DFT results

crystal; space group; functional; heat of formation [eV/atom]
rhombohedral Sc4Sr3O9; #146; r2SCAN+rVV10; -3.58
monoclinic NbHfNa3Si3O12; #9; HSE; -2.81
Ti3C2N; P-3m1; r²SCAN; -1.34
orthorhombic SnTiTe4; #36; HSE06+D3; -0.47
orthorhombic Zn9Ni2Y3; #71; r2SCAN+rVV10; -0.37
orthorhombic InZn2PN4; #31; r²SCAN; -0.46
spinel zinc thiochromite; -; r²SCAN; -1.07
monoclinic SnZrF6; #13; PBE0; -3.32